Calculated properties

| Compound | System | Theory | Remark | Integrated p spin density inside the atomic PAW sphere [electrons] |
|---|---|---|---|---|
| theta-aluminium oxide | Ga–H complex (Ga_{Al}–H_{i}), charge 0, spin 1/2, on the Al site with 4 O at a mean 1.77 Å, about C1 symmetry, nucleus: O with 1 H at 1.49 Å and 3 Al at 1.79 to 1.93 Å, 1.49 Å from the atom with the most spin | hybrid DFT (HSE06) | this charge is never the stable one | 0.153 |
| aluminium nitride | substitutional Sr impurity at the Al site (Sr_{Al}), charge +2, spin 3/2, about Cs symmetry, nucleus: N with 3 Al at 1.90 to 1.94 Å and 1 Sr at 2.30 Å, with the most spin, mean of 3 alike | hybrid DFT (HSE06) | the ground state is unsure | 0.493 |